{"compound": "Sr2HfRuO6", "space_group": "P4/mmm", "method": "r2SCAN", "D(E) averaged from about 0.2 eV below to about 0.2 eV above EF [states/eV per atom]": 0.179, "spin polarization near the Fermi level [%]": -99.65, "largest local magnetic moment (spin contribution) [μ_B]": 1.467}
{"compound": "Hf3Zr2C2N3", "space_group": "R3m", "system": "+0.8% (0001) biaxial strain", "method": "PBE", "atomic volume [Å^3/atom]": 12}
{"compound": "CoNi2Si6", "space_group": "I4/mmm", "system": "-0.5% biaxial strain in the (110) plane", "method": "PBE", "lattice strain perpendicular to the (110) planes [%]": 0.561}
{"compound": "wurtzite MgTe", "system": "under 6 GPa", "method": "PBE", "volume strain εV [%]": -12.55}